compound, space group, method, Fermi-level DOS including spin-orbit effects [per eV per atom]
K3Sb2, C2/c, r2SCAN+rVV10, 0.75